DFT results

We ran r2SCAN+rVV10 on CdSn5S6 [Pm] (+1.5% biaxial strain in the (010) plane) and found that its distance from sulfur to the furthest atom in its first coordination sphere is 3.327 Å and its strain along the (010) plane normal is -0.736 %.
When Mo2S3Se [Imm2] is calculated with PBE+D3(BJ), the distance from sulfur to the furthest atom in its first coordination sphere is 2.407 Å.
We ran PBEsol on KMoS2 [P-1] ([100] axis strained uniaxially by +1%) and found that its distance from sulfur to the furthest atom in its first coordination sphere is 2.596 Å and its strain averaged over the two transverse directions is -0.237 %.
We ran PBE on Pb4SSeTe2 [Pmm2] and found that its distance from sulfur to the furthest atom in its first coordination sphere is 3.200 Å.
We ran PBE+D3(BJ) on W3MoS8 [Imm2] ([100] axis strained uniaxially by -2%) and found that its distance from sulfur to the furthest atom in its first coordination sphere is 2.413 Å and its strain averaged over the two transverse directions is 0.333 %.
When orthorhombic Bi2S3 (-2.4% (001) biaxial strain) is calculated with r2SCAN+D3(BJ), the distance from sulfur to the furthest atom in its first coordination sphere is 3.020 Å and the strain along the (001) plane normal is 1.780 %.
When HgGa2S4 [Ama2] is calculated with r²SCAN, the distance from sulfur to the furthest atom in its first coordination sphere is 2.548 Å.
When Cd2MnS3 [Imm2] ([010] axis strained uniaxially by +1.5%) is calculated with PBEsol, the distance from sulfur to the furthest atom in its first coordination sphere is 2.526 Å and the strain averaged over the two transverse directions is -0.566 %.
We ran PBE on Cu2GaAlS4 [I-4] ((001) biaxial strain, ε_∥ = +2.25%, ε_⊥ = 0) (remark: doubtful) and found that its distance from sulfur to the furthest atom in its first coordination sphere is 2.369 Å.
When AgCu4As3S4 [Pm] (at 4 GPa) is calculated with PBE, the distance from sulfur to the furthest atom in its first coordination sphere is 2.475 Å and the ΔV/V is -8.062 %.
We ran PBE on In2GaS3 [Immm] (+0.75% biaxial strain in the (001) plane) and found that its distance from sulfur to the furthest atom in its first coordination sphere is 2.883 Å and its strain along the (001) plane normal is -0.611 %.
We ran PBEsol on Cd3ZnS2Se2 [Pm] (-2.4% (001) biaxial strain) and found that its distance from sulfur to the furthest atom in its first coordination sphere is 2.522 Å and its strain along the (001) plane normal is 2.100 %.